Relaxed structures from a DFT study of Ca on Al's site next to Li on Al's site in AlN (P63mc)

They can include metastable forms and reference structures, such as a clean host or a free molecule. Learned potentials proposed many of the starting structures, and made any amorphous part.

A periodic cell (Al148CaLiN150, net moment 1 μB), relaxed in HSE06:
300
Lattice="15.5237 0 0 -7.7618 13.4439 0 0 0 14.9044" pbc="T T T"
Al 0.017 1.799 0.001
Al 6.215 1.786 0.001
Al 9.291 1.794 0.012
Al -1.559 4.473 0.003
Al 1.555 4.484 -0.001
Al 4.66 4.481 0.001
Al 7.768 4.474 0
Al 10.867 4.469 0.001
Al 9.31 7.17 -0.001
Al -6.195 12.557 -0.001
Al 6.248 12.578 -0.001
N 3.929 10.402 1.628
N 3.248 11.611 1.631
N 12.616 1.877 1.831
N 6.335 12.635 1.839
N 0.084 1.833 1.892
N 3.13 1.805 1.895
N 6.19 1.788 1.897
N 9.189 1.843 1.851
N -1.541 4.5 1.896
N 1.574 4.505 1.895
N 4.663 4.502 1.9
N 7.755 4.494 1.896
N 10.866 4.475 1.898
N -0.032 7.132 1.894
N -3.121 7.168 1.899
N 3.116 7.22 1.89
N 6.201 7.187 1.895
N 9.304 7.181 1.903
N 1.364 9.73 1.877
N -4.658 9.868 1.89
N -1.602 9.852 1.895
N 7.779 9.887 1.892
N 0.063 12.528 1.891
N -6.159 12.557 1.897
N -3.079 12.55 1.896
Ca 10.955 0.53 2.354
Al 1.586 0.908 2.482
Al 4.66 0.898 2.488
Al 7.753 0.911 2.485
Al 14.056 0.926 2.469
Al 0.012 3.604 2.479
Al 3.113 3.591 2.482
Al 6.213 3.581 2.481
Al 9.313 3.558 2.481
Al 12.439 3.571 2.48
Al 7.779 6.245 2.487
Al -1.576 6.256 2.49
Al 1.543 6.283 2.478
Al 4.642 6.284 2.492
Al 10.86 6.257 2.486
Al -0.12 8.889 2.505
Al -3.132 8.955 2.487
Al 2.934 8.979 2.503
Al 9.352 8.972 2.485
Al 1.467 11.449 2.511
Al -1.542 11.645 2.479
Al -4.633 11.659 2.485
Al 7.779 11.717 2.48
Al 6.491 8.834 2.594
Li 4.988 11.66 2.69
N 1.568 0.903 4.383
N 4.662 0.896 4.385
N 7.759 0.89 4.386
N 13.992 0.909 4.389
N 0.007 3.598 4.381
N 3.11 3.592 4.38
N 6.21 3.587 4.381
N 9.309 3.583 4.386
N 12.418 3.583 4.387
N -1.564 6.272 4.388
N 1.552 6.285 4.376
N 4.653 6.282 4.383
N 7.75 6.284 4.38
N 10.855 6.272 4.384
N -0.024 8.949 4.399
N -3.12 8.959 4.384
N 3.096 8.972 4.373
N 6.197 8.974 4.382
N 9.3 8.969 4.379
N -1.542 11.647 4.377
N 1.564 11.634 4.375
N -4.646 11.65 4.383
N 7.771 11.664 4.386
N 4.663 11.662 4.548
N 10.869 0.864 4.586
Al 0.009 1.801 4.966
Al 3.113 1.798 4.97
Al 6.215 1.791 4.971
Al 9.327 1.782 4.984
Al 12.421 1.782 4.986
Al -1.558 4.473 4.968
Al 1.555 4.486 4.964
Al 4.659 4.48 4.969
Al 7.766 4.475 4.97
Al 10.865 4.469 4.967
Al -3.115 7.164 4.972
Al -0.013 7.156 4.978
Al 3.099 7.173 4.973
Al 6.198 7.155 4.995
Al 9.311 7.171 4.973
Al 1.533 9.848 4.995
Al -4.662 9.864 4.974
Al -1.569 9.858 4.977
Al 4.636 9.896 4.997
Al 7.773 9.896 4.993
Al -3.096 12.55 4.967
Al -6.199 12.559 4.966
Al 0.008 12.551 4.971
Al 6.204 12.566 4.992
Al 3.125 12.527 5.066
N 0.016 1.802 6.866
N 3.113 1.798 6.866
N 6.208 1.794 6.869
N 9.291 1.806 6.893
N 12.441 1.804 6.895
N -1.551 4.483 6.867
N 1.558 4.486 6.861
N 4.66 4.486 6.865
N 7.759 4.489 6.868
N 10.863 4.481 6.871
N -3.111 7.17 6.868
N -0.004 7.163 6.87
N 3.102 7.169 6.866
N 6.209 7.171 6.874
N 9.308 7.173 6.868
N 1.543 9.849 6.88
N 4.657 9.83 6.894
N -4.664 9.858 6.868
N -1.563 9.857 6.87
N 7.758 9.859 6.873
N -3.101 12.548 6.864
N 0 12.542 6.87
N -6.197 12.55 6.864
N 6.233 12.561 6.905
N 3.084 12.521 6.952
Al 1.56 0.901 7.448
Al 10.865 0.903 7.421
Al 0.004 3.59 7.447
Al 4.668 11.646 7.441
Al 4.66 0.897 7.451
Al 7.76 0.898 7.46
Al 13.985 0.912 7.459
Al 3.107 3.588 7.451
Al 6.211 3.585 7.453
Al 9.31 3.587 7.461
Al 12.421 3.586 7.458
Al -1.56 6.269 7.452
Al 1.549 6.27 7.453
Al 4.654 6.273 7.459
Al 7.762 6.272 7.462
Al 10.862 6.27 7.452
Al -3.114 8.959 7.456
Al -0.015 8.953 7.454
Al 3.1 8.954 7.466
Al 6.211 8.958 7.47
Al 9.312 8.961 7.461
Al 1.538 11.642 7.485
Al -4.652 11.653 7.452
Al -1.555 11.651 7.453
Al 7.776 11.66 7.457
N 1.561 0.898 9.344
N 4.659 0.895 9.349
N 10.866 0.901 9.341
N 0.005 3.592 9.343
N 3.108 3.588 9.349
N -1.56 6.272 9.347
N 1.55 6.272 9.348
N 10.86 6.275 9.349
N -0.014 8.953 9.347
N -4.651 11.649 9.348
N -1.557 11.647 9.347
N 7.783 11.643 9.347
N 7.759 0.893 9.359
N 13.981 0.911 9.353
N 6.209 3.586 9.351
N 9.31 3.587 9.36
N 12.417 3.59 9.356
N 4.659 6.274 9.355
N 7.759 6.274 9.358
N -3.113 8.959 9.35
N 3.097 8.954 9.357
N 6.216 8.956 9.36
N 9.312 8.96 9.356
N 1.538 11.64 9.374
N 4.666 11.645 9.358
Al 0.01 1.8 9.929
Al 3.109 1.794 9.933
Al 6.209 1.793 9.936
Al 9.321 1.788 9.934
Al 12.415 1.791 9.928
Al -1.552 4.478 9.932
Al 1.553 4.48 9.936
Al 4.659 4.479 9.939
Al 7.761 4.48 9.941
Al 10.865 4.482 9.935
Al -3.111 7.166 9.935
Al -0.008 7.161 9.931
Al 3.1 7.16 9.935
Al 6.21 7.168 9.947
Al 9.313 7.168 9.942
Al 1.538 9.845 9.928
Al -4.66 9.86 9.938
Al -1.563 9.856 9.932
Al 4.656 9.851 9.919
Al 7.764 9.859 9.942
Al -3.104 12.548 9.936
Al -0.012 12.546 9.936
Al -6.199 12.552 9.932
Al 3.103 12.554 9.908
Al 6.23 12.557 9.896
N 0.018 1.803 11.819
N 3.113 1.796 11.83
N 6.211 1.795 11.831
N 9.322 1.784 11.845
N 12.413 1.785 11.835
N -1.551 4.476 11.825
N 1.556 4.482 11.833
N 4.66 4.482 11.837
N 7.759 4.482 11.838
N 10.864 4.483 11.827
N -3.112 7.166 11.831
N -0.008 7.157 11.826
N 3.101 7.158 11.829
N 9.31 7.17 11.84
N 1.532 9.838 11.815
N 4.651 9.844 11.817
N -4.664 9.859 11.835
N -1.566 9.856 11.828
N 7.755 9.857 11.843
N -3.102 12.547 11.833
N -0.013 12.543 11.826
N 3.099 12.545 11.827
N -6.196 12.553 11.826
N 6.247 12.561 11.776
N 6.207 7.173 11.851
Al 4.7 11.666 12.305
Al 1.56 0.901 12.416
Al 4.661 0.897 12.418
Al 7.76 0.891 12.412
Al 10.872 0.89 12.438
Al 13.99 0.901 12.391
Al 0.002 3.586 12.419
Al 3.106 3.585 12.42
Al 6.211 3.582 12.423
Al 9.317 3.583 12.414
Al 12.418 3.584 12.407
Al -1.562 6.263 12.415
Al 1.544 6.269 12.418
Al 4.652 6.27 12.42
Al 7.762 6.27 12.425
Al 10.862 6.268 12.422
Al -0.022 8.946 12.405
Al -3.115 8.956 12.416
Al 3.086 8.952 12.381
Al 6.202 8.967 12.419
Al 9.311 8.962 12.422
Al -1.558 11.646 12.42
Al 1.534 11.632 12.368
Al -4.653 11.654 12.419
Al 7.775 11.663 12.406
N 4.748 11.677 14.16
N 1.57 0.901 14.31
N 4.663 0.895 14.313
N 7.756 0.879 14.299
N 14.008 0.908 14.265
N 0.005 3.594 14.315
N 3.11 3.59 14.318
N 6.212 3.583 14.322
N 9.317 3.583 14.302
N 12.413 3.591 14.291
N -1.569 6.264 14.31
N 1.548 6.28 14.319
N 4.652 6.28 14.323
N 7.751 6.28 14.326
N 10.854 6.27 14.321
N -0.04 8.936 14.294
N -3.122 8.954 14.312
N 3.077 8.96 14.277
N 9.3 8.963 14.322
N -1.547 11.642 14.321
N 1.536 11.608 14.268
N -4.645 11.652 14.315
N 7.79 11.655 14.296
N 10.88 0.835 14.399
N 6.172 8.988 14.358
Al 3.16 12.418 14.69
Al 4.604 9.942 14.754
Al 3.115 1.795 14.903
Al 12.482 1.806 14.901
Al -3.116 7.161 14.903
Al -0.023 7.152 14.899
Al 3.098 7.18 14.887
Al 6.198 7.178 14.889
Al -1.574 9.847 14.899
Al 1.499 9.818 14.882
Al -4.663 9.863 14.894
Al 7.758 9.884 14.886
Al -3.096 12.55 14.901
Al 0.013 12.539 14.884

A periodic cell (Al148CaLiN150, charge -2, net moment 1 μB), relaxed in HSE06:
300
Lattice="15.5237 0 0 -7.7618 13.4439 0 0 0 14.9044" pbc="T T T"
Al 0.004 1.792 0.006
Al 3.114 1.788 0.013
Al 12.42 1.793 0.003
Al -1.552 4.486 0.006
Al 1.555 4.483 0.005
Al 4.658 4.481 0
Al 7.763 4.48 0.002
Al 10.866 4.484 0
Al -3.105 7.179 0.008
Al 0 7.18 0.013
Al 3.105 7.172 0
Al 6.209 7.17 0.001
Al 9.316 7.171 0.003
Al -4.652 9.862 0.006
Al -1.552 9.856 0.039
Al 4.656 9.861 0.002
Al 7.763 9.86 0.003
Al -6.203 12.544 0.008
Al 6.212 12.547 0
Al -3.108 12.55 0.039
Al 0.005 12.551 0.096
N 0.001 1.796 1.901
N 3.093 1.82 1.907
N 6.189 1.82 1.866
N 9.357 1.843 1.862
N 12.43 1.799 1.898
N -1.549 4.481 1.901
N 1.554 4.482 1.9
N 4.654 4.492 1.893
N 7.762 4.488 1.899
N 10.873 4.489 1.893
N -3.122 7.142 1.897
N 0.018 7.147 1.907
N 3.112 7.163 1.893
N 6.209 7.17 1.898
N 9.309 7.169 1.9
N -1.557 9.712 1.861
N 1.565 9.828 1.866
N -4.669 9.853 1.901
N 4.662 9.857 1.899
N 7.757 9.856 1.9
N -6.243 12.547 1.897
N -3.235 12.618 1.861
N 3.169 12.561 1.862
N 6.218 12.55 1.893
N 0.134 12.625 1.955
Li -1.587 11.632 2.345
Al 7.781 0.96 2.446
Al 1.617 11.637 2.446
Al 1.56 0.893 2.479
Al 4.659 0.878 2.47
Al 10.864 0.895 2.47
Al 13.974 0.895 2.482
Al 0.003 3.587 2.483
Al 3.106 3.592 2.486
Al 6.204 3.587 2.485
Al 9.323 3.598 2.489
Al 12.419 3.589 2.482
Al -1.552 6.283 2.479
Al 1.559 6.272 2.486
Al 4.658 6.275 2.486
Al 7.76 6.275 2.487
Al 10.863 6.271 2.486
Al -3.091 8.96 2.469
Al -0.016 8.974 2.47
Al 3.104 8.958 2.485
Al 6.209 8.961 2.487
Al 9.316 8.964 2.486
Al -4.653 11.665 2.469
Al 4.673 11.653 2.489
Al 7.757 11.65 2.486
N 7.759 1.197 4.287
N 1.811 11.5 4.287
N 1.548 0.901 4.387
N 4.655 0.908 4.394
N 10.868 0.897 4.377
N 13.976 0.9 4.385
N 0.001 3.586 4.384
N 3.099 3.595 4.389
N 6.179 3.647 4.382
N 9.342 3.641 4.385
N 12.424 3.588 4.385
N -1.551 6.268 4.387
N 1.558 6.265 4.389
N 4.659 6.275 4.384
N 7.759 6.281 4.385
N 10.858 6.267 4.386
N -3.156 8.895 4.38
N 3.142 8.906 4.382
N 0.009 8.955 4.394
N 6.214 8.957 4.385
N 9.302 8.956 4.387
N -1.941 11.428 4.373
N -4.742 11.641 4.38
N 4.719 11.649 4.385
N 7.751 11.647 4.386
Ca -0.089 12.497 4.707
Al -0.001 1.797 4.967
Al 3.103 1.803 4.965
Al 9.317 1.841 4.953
Al 12.415 1.791 4.962
Al 6.204 1.856 4.956
Al -1.549 4.479 4.967
Al 1.549 4.48 4.971
Al 4.644 4.499 4.975
Al 7.762 4.485 4.96
Al 10.877 4.492 4.975
Al -3.119 7.138 4.969
Al 0.008 7.164 4.965
Al 3.113 7.151 4.975
Al 6.208 7.17 4.968
Al 9.311 7.168 4.967
Al -1.604 9.733 4.981
Al 1.604 9.824 4.956
Al -4.666 9.854 4.96
Al 4.66 9.857 4.96
Al 7.759 9.858 4.967
Al 3.148 12.526 4.953
Al -6.245 12.552 4.969
Al -3.24 12.566 4.981
Al 6.223 12.553 4.975
N -0.003 1.795 6.868
N 3.098 1.798 6.869
N 6.202 1.805 6.867
N 9.316 1.799 6.865
N 12.419 1.793 6.865
N -1.552 4.478 6.868
N 1.549 4.48 6.871
N 4.651 4.487 6.876
N 7.761 4.484 6.866
N 10.871 4.482 6.875
N -3.108 7.158 6.872
N 0.001 7.162 6.869
N 3.106 7.163 6.876
N 6.208 7.17 6.869
N 9.313 7.169 6.869
N -1.557 9.833 6.88
N 1.559 9.847 6.867
N -4.661 9.857 6.868
N 4.658 9.858 6.866
N 7.76 9.86 6.869
N 3.11 12.547 6.865
N -6.222 12.551 6.872
N -3.13 12.557 6.88
N 6.212 12.551 6.875
N -0.02 12.537 7.02
Al 10.859 0.892 7.443
Al 9.313 3.582 7.45
Al 9.312 8.962 7.45
Al 4.653 11.652 7.45
Al 1.55 0.898 7.452
Al 4.659 0.903 7.452
Al 7.757 0.885 7.452
Al 13.969 0.898 7.452
Al -0.002 3.585 7.455
Al 3.102 3.586 7.455
Al 6.208 3.587 7.452
Al 12.419 3.582 7.452
Al -1.552 6.271 7.452
Al 1.551 6.272 7.455
Al 4.657 6.274 7.459
Al 7.761 6.273 7.45
Al 10.864 6.271 7.457
Al -3.112 8.954 7.458
Al 0.006 8.961 7.452
Al 3.105 8.961 7.452
Al 6.208 8.963 7.45
Al -4.669 11.65 7.458
Al -1.565 11.645 7.469
Al 1.54 11.653 7.452
Al 7.757 11.651 7.457
N 10.866 0.897 9.348
N 7.761 6.276 9.349
N 6.21 8.962 9.349
N 9.311 8.961 9.348
N 1.549 0.898 9.35
N 4.655 0.898 9.354
N 7.76 0.917 9.362
N 13.972 0.898 9.351
N -0.001 3.585 9.353
N 3.102 3.586 9.352
N 6.206 3.591 9.351
N 9.315 3.59 9.35
N 12.421 3.585 9.351
N -1.553 6.271 9.35
N 1.552 6.272 9.352
N 4.658 6.275 9.355
N 10.864 6.273 9.353
N -3.112 8.955 9.354
N 0 8.96 9.354
N 3.108 8.958 9.351
N -4.668 11.65 9.354
N -1.581 11.636 9.368
N 1.569 11.64 9.362
N 4.661 11.651 9.35
N 7.76 11.65 9.353
Al 0 1.793 9.94
Al 3.104 1.792 9.937
Al 6.21 1.795 9.94
Al 9.311 1.793 9.937
Al 12.416 1.791 9.934
Al -1.553 4.482 9.94
Al 1.551 4.481 9.94
Al 4.656 4.481 9.937
Al 7.761 4.482 9.934
Al 10.866 4.481 9.935
Al -3.106 7.168 9.939
Al -0.001 7.171 9.937
Al 3.104 7.17 9.937
Al 6.21 7.171 9.938
Al 9.313 7.171 9.937
Al -4.66 9.858 9.938
Al -1.558 9.856 9.945
Al 1.554 9.859 9.94
Al 4.657 9.859 9.934
Al 7.761 9.858 9.937
Al -6.213 12.549 9.939
Al -3.11 12.545 9.945
Al -0.006 12.545 9.893
Al 3.103 12.545 9.937
Al 6.208 12.548 9.935
N 0.001 1.794 11.836
N 3.101 1.795 11.829
N 6.208 1.796 11.833
N 9.316 1.795 11.833
N 12.423 1.795 11.829
N -1.551 4.482 11.836
N 1.552 4.481 11.836
N 4.655 4.482 11.832
N 7.761 4.485 11.828
N 10.869 4.483 11.83
N -3.104 7.168 11.832
N -0.001 7.166 11.829
N 3.104 7.168 11.832
N 6.21 7.171 11.834
N 9.313 7.171 11.833
N -4.661 9.857 11.828
N -1.554 9.858 11.836
N 1.554 9.856 11.833
N 4.66 9.857 11.828
N 7.762 9.858 11.833
N -3.107 12.547 11.836
N -0.003 12.547 11.81
N 3.107 12.549 11.833
N 6.211 12.55 11.83
N -6.212 12.55 11.832
Al 1.555 0.896 12.427
Al 4.656 0.894 12.421
Al 7.76 0.885 12.421
Al 10.867 0.897 12.415
Al 13.971 0.897 12.422
Al 0 3.586 12.426
Al 3.105 3.583 12.424
Al 6.21 3.585 12.419
Al 9.313 3.586 12.416
Al 12.419 3.586 12.422
Al -1.552 6.277 12.427
Al 1.55 6.276 12.424
Al 4.656 6.274 12.421
Al 7.762 6.274 12.423
Al 10.868 6.275 12.422
Al -3.105 8.966 12.425
Al -0.003 8.964 12.421
Al 3.104 8.964 12.419
Al 6.209 8.964 12.423
Al 9.316 8.964 12.425
Al -4.655 11.65 12.425
Al -1.545 11.656 12.443
Al 1.541 11.656 12.421
Al 4.657 11.651 12.416
Al 7.763 11.652 12.422
N 1.554 0.897 14.321
N 4.653 0.905 14.298
N 7.764 0.898 14.314
N 10.876 0.902 14.302
N 13.974 0.898 14.317
N 0.001 3.586 14.321
N 3.104 3.586 14.317
N 6.21 3.595 14.308
N 9.315 3.596 14.305
N 12.421 3.587 14.317
N -1.551 6.275 14.321
N 1.553 6.273 14.317
N 4.658 6.275 14.315
N 7.762 6.276 14.318
N 10.866 6.275 14.314
N -3.116 8.96 14.305
N 0.005 8.956 14.298
N 3.114 8.959 14.308
N 6.211 8.962 14.318
N 9.311 8.961 14.318
N -4.665 11.644 14.305
N 4.667 11.648 14.305
N -1.543 11.657 14.336
N 1.555 11.652 14.314
N 7.762 11.65 14.314
Al 6.204 1.792 14.892
Al 9.319 1.797 14.891
Al 1.548 9.855 14.892
Al 3.111 12.55 14.891

A periodic cell (Al148CaLiN150, charge -3), relaxed in HSE06:
300
Lattice="15.5237 0 0 -7.7618 13.4439 0 0 0 14.9044" pbc="T T T"
Al -0.014 1.788 0.008
Al 3.104 1.795 0.007
Al 6.222 1.788 0.008
Al 9.306 1.871 0.006
Al 12.426 1.871 0.006
Al -1.546 4.499 0.013
Al 1.552 4.479 0.008
Al 4.656 4.479 0.008
Al 7.754 4.499 0.013
Al -3.104 7.171 0.003
Al -0.004 7.162 0.009
Al 3.104 7.179 0.009
Al 6.213 7.162 0.009
Al 9.312 7.171 0.003
Al -4.658 9.862 0.004
Al -1.553 9.861 0
Al 7.761 9.861 0
Al -6.197 12.554 0.007
Al -3.118 12.554 0.007
Ca 3.104 12.667 0.229
N 9.203 1.855 1.841
N 12.529 1.855 1.841
N 0.025 1.786 1.903
N 3.104 1.793 1.904
N 6.184 1.786 1.903
N -1.539 4.507 1.906
N 1.555 4.48 1.905
N 4.654 4.48 1.905
N 7.747 4.507 1.906
N 10.866 4.489 1.891
N -3.106 7.174 1.903
N -0.003 7.162 1.906
N 3.104 7.169 1.908
N 6.211 7.162 1.906
N 9.314 7.174 1.903
N 1.529 9.827 1.902
N 4.679 9.826 1.902
N -4.658 9.86 1.903
N -1.559 9.856 1.904
N 7.767 9.856 1.904
N -6.2 12.547 1.905
N -3.115 12.547 1.905
N -0.013 12.536 1.898
N 6.222 12.536 1.898
Al 1.553 0.895 2.489
Al 4.655 0.895 2.489
Al 7.792 0.903 2.47
Al 13.94 0.903 2.47
Al -0.01 3.577 2.48
Al 3.104 3.583 2.487
Al 6.218 3.577 2.48
Al 9.311 3.554 2.47
Al 12.42 3.554 2.47
Al -1.555 6.274 2.492
Al 1.551 6.274 2.488
Al 4.657 6.274 2.488
Al 7.763 6.274 2.492
Al 10.866 6.262 2.482
Al -3.106 8.962 2.488
Al -0.007 8.951 2.492
Al 3.104 8.981 2.487
Al 6.216 8.951 2.492
Al 9.315 8.962 2.488
Al -4.658 11.65 2.492
Al -1.554 11.656 2.489
Al 7.762 11.656 2.489
N 3.104 12.424 2.46
Li 10.866 0.971 2.596
Al 1.509 11.609 2.581
Al 4.699 11.609 2.581
N 1.56 0.895 4.389
N 4.648 0.895 4.389
N 7.747 0.89 4.387
N 13.985 0.891 4.387
N 0.004 3.586 4.383
N 3.104 3.584 4.387
N 6.204 3.586 4.384
N 9.304 3.599 4.382
N 12.428 3.599 4.382
N -1.555 6.275 4.39
N 1.551 6.27 4.388
N 4.657 6.27 4.388
N 7.763 6.275 4.39
N 10.866 6.275 4.383
N -0.015 8.94 4.392
N 6.223 8.94 4.392
N -3.109 8.96 4.387
N 3.104 8.96 4.395
N 9.317 8.96 4.387
N -4.658 11.647 4.39
N -1.578 11.647 4.39
N 7.786 11.647 4.39
N 1.447 11.59 4.466
N 4.761 11.59 4.466
N 10.866 0.945 4.609
Al 3.104 12.555 4.626
Al -0.004 1.789 4.961
Al 3.104 1.792 4.972
Al 6.212 1.789 4.961
Al 9.319 1.79 4.966
Al 12.413 1.79 4.966
Al -1.557 4.477 4.962
Al 1.55 4.478 4.968
Al 4.658 4.478 4.968
Al 7.765 4.477 4.962
Al 10.866 4.467 4.953
Al -3.108 7.166 4.968
Al -0.005 7.161 4.975
Al 3.104 7.171 4.969
Al 6.214 7.161 4.975
Al 9.316 7.166 4.968
Al 1.537 9.838 5.002
Al 4.671 9.838 5.002
Al -4.658 9.857 4.972
Al -1.554 9.858 4.97
Al 7.762 9.858 4.97
Al -6.204 12.548 4.973
Al -3.111 12.548 4.973
Al -0.025 12.552 4.996
Al 6.233 12.552 4.996
N 3.104 12.506 6.816
N 0.015 1.797 6.863
N 3.104 1.795 6.871
N 6.193 1.797 6.863
N 9.272 1.815 6.884
N 12.46 1.815 6.884
N -1.545 4.489 6.864
N 1.555 4.482 6.868
N 4.654 4.482 6.868
N 7.753 4.489 6.864
N 10.866 4.486 6.859
N -3.106 7.171 6.869
N -0.001 7.165 6.873
N 3.104 7.161 6.869
N 6.21 7.165 6.873
N 9.314 7.171 6.869
N 1.545 9.83 6.892
N 4.663 9.83 6.892
N -4.658 9.858 6.872
N -1.557 9.855 6.871
N 7.766 9.855 6.871
N -6.204 12.547 6.872
N -3.112 12.547 6.872
N -0.023 12.552 6.889
N 6.231 12.552 6.889
Al 10.866 0.866 7.303
Al 7.752 0.902 7.45
Al 13.98 0.902 7.45
Al -0.001 3.584 7.448
Al 6.209 3.584 7.448
Al 9.31 3.586 7.443
Al 12.422 3.586 7.443
Al 10.866 6.269 7.449
Al 1.574 11.659 7.409
Al 4.634 11.659 7.409
Al 1.553 0.897 7.453
Al 4.655 0.897 7.453
Al 3.104 3.585 7.454
Al -1.553 6.272 7.452
Al 1.552 6.272 7.455
Al 4.656 6.272 7.455
Al 7.762 6.272 7.452
Al -3.106 8.961 7.456
Al -0.005 8.958 7.462
Al 3.104 8.956 7.461
Al 6.213 8.958 7.462
Al 9.314 8.961 7.456
Al -1.556 11.65 7.459
Al 7.764 11.65 7.459
Al -4.658 11.651 7.458
N 7.745 0.898 9.339
N 10.866 0.896 9.284
N 13.987 0.898 9.339
N 0.003 3.588 9.346
N 6.205 3.588 9.346
N 9.312 3.603 9.336
N 12.42 3.603 9.336
N -1.553 6.278 9.349
N 7.761 6.278 9.349
N 10.866 6.281 9.347
N 1.548 11.649 9.332
N 4.66 11.649 9.332
N 1.556 0.897 9.351
N 4.653 0.897 9.351
N 3.104 3.587 9.353
N 1.552 6.273 9.353
N 4.656 6.273 9.353
N -3.107 8.963 9.354
N -0.009 8.959 9.355
N 3.104 8.954 9.351
N 6.217 8.959 9.355
N 9.316 8.963 9.354
N -1.564 11.646 9.351
N 7.772 11.646 9.351
N -4.658 11.65 9.354
Al -0.002 1.794 9.937
Al 3.104 1.793 9.941
Al 6.21 1.794 9.937
Al 9.321 1.79 9.883
Al 12.411 1.79 9.883
Al -1.554 4.481 9.932
Al 1.55 4.482 9.941
Al 4.658 4.482 9.941
Al 7.762 4.481 9.932
Al 10.866 4.482 9.928
Al -3.105 7.17 9.939
Al -0.001 7.171 9.941
Al 3.104 7.173 9.945
Al 6.209 7.171 9.941
Al 9.314 7.17 9.939
Al -4.658 9.859 9.942
Al -1.553 9.86 9.944
Al 1.553 9.866 9.924
Al 4.655 9.866 9.924
Al 7.761 9.86 9.944
Al -6.211 12.549 9.94
Al -3.105 12.549 9.94
Al 0.003 12.548 9.917
Al 6.206 12.548 9.917
Al 3.104 12.561 9.914
N 0.008 1.8 11.829
N 3.104 1.796 11.836
N 6.2 1.8 11.83
N 9.292 1.812 11.77
N 12.44 1.812 11.77
N -1.543 4.491 11.822
N 1.553 4.483 11.838
N 4.655 4.483 11.838
N 7.752 4.491 11.822
N 10.866 4.49 11.819
N -3.105 7.173 11.835
N 0.001 7.169 11.834
N 3.104 7.168 11.841
N 6.207 7.169 11.834
N 9.313 7.173 11.835
N 1.552 9.848 11.811
N 4.656 9.848 11.811
N -4.658 9.861 11.839
N -1.555 9.86 11.838
N 7.763 9.86 11.838
N -6.205 12.552 11.833
N -3.11 12.552 11.833
N -0.015 12.554 11.802
N 3.104 12.563 11.835
N 6.224 12.554 11.802
Al 1.549 0.899 12.426
Al 4.659 0.899 12.426
Al 7.772 0.898 12.403
Al 13.96 0.898 12.402
Al 10.866 0.951 12.396
Al -0.004 3.586 12.425
Al 3.104 3.586 12.426
Al 6.213 3.586 12.425
Al 9.312 3.585 12.409
Al 12.42 3.585 12.409
Al -1.551 6.274 12.425
Al 1.552 6.277 12.428
Al 4.657 6.277 12.428
Al 7.759 6.274 12.425
Al 10.866 6.272 12.425
Al -3.103 8.964 12.429
Al 0.005 8.967 12.426
Al 3.104 8.974 12.421
Al 6.203 8.967 12.426
Al 9.312 8.964 12.429
Al -4.658 11.656 12.426
Al -1.548 11.659 12.424
Al 1.537 11.651 12.425
Al 4.671 11.651 12.425
Al 7.757 11.659 12.424
N 10.866 1.217 14.196
N 1.556 0.901 14.321
N 4.652 0.901 14.321
N 7.755 0.896 14.292
N 13.977 0.896 14.292
N 0.004 3.589 14.322
N 3.104 3.587 14.322
N 6.204 3.589 14.322
N 9.283 3.665 14.288
N 12.448 3.665 14.288
N -1.549 6.285 14.318
N 1.554 6.271 14.326
N 4.654 6.271 14.326
N 7.757 6.285 14.318
N 10.866 6.292 14.317
N -0.026 8.926 14.318
N 6.234 8.926 14.318
N -3.11 8.963 14.323
N 3.104 8.962 14.322
N 9.318 8.963 14.323
N 1.363 11.548 14.253
N 4.845 11.548 14.253
N -1.604 11.65 14.317
N 7.813 11.65 14.317
N -4.658 11.652 14.321
Al 10.866 4.484 14.895
Al 1.519 9.85 14.902
Al 4.69 9.85 14.902
Al -0.035 12.535 14.895
Al 6.243 12.535 14.895
